Calculated properties

According to r²SCAN, Y$_4$RhSe$_2$S (space group P2/m, no. 10) has a B$_0$ of 75 GPa.
At the r²SCAN level, Li$_4$Be$_3$(PO$_4$)$_3$Br sodalite shows a B$_0$ of 73 GPa.
According to r²SCAN, Sc$_3$Cu$_2$Zn$_9$ (space group Immm, no. 71) has a B$_0$ of 97 GPa.
At the r²SCAN level, ZrPd$_2$Ag (space group Pmmn, no. 59) shows a B$_0$ of 160 GPa.
According to r²SCAN, CaY$_2$Sc (space group P4/mmm, no. 123) has a B$_0$ of 34 GPa.
At the r²SCAN level, LaYRh$_4$Si$_4$ (space group P4/mmm, no. 123) shows a B$_0$ of 142 GPa.
At the r²SCAN level, Y$_4$HfP$_5$ (space group I4/mmm, no. 139) shows a B$_0$ of 100 GPa.
According to r²SCAN, HfNbP (space group Pnma) has a B$_0$ of 186 GPa.